Simulation summary

Compound, Symmetry, Functional, Remark, Result
Sr₂HfSnO₆ (strontium hafnium tin oxide), #12, PBEsol, doubtful: two programs disagree under PBEsol; without LO-TO splitting, top zone-centre optical mode 778 cm⁻¹
ScInZr₂O₄ (scandium indium zirconium oxide), #65, rMS-RPBEl, -, mean density of states in a window of roughly ±0.2 eV centred on E_F 0.407 states/eV per atom